Within r2SCAN, Sb at the Σ5 (210)[001] symmetric tilt grain boundary in fcc Cu (substituting for Cu 2.6 Å from the boundary plane, one solute atom per 0.86 nm²) (remark: this method missed its lab check) is found to have a segregation energy relative to a substitutional site in bulk Cu (negative = favorable segregation) of -0.15 eV.